Q: What does DFT-r2SCAN give for an O-on-Br substitution (OBr) in a sheet of scandium bromide (substitution level 1/24)?
A: The substitution energy is 0.70 eV.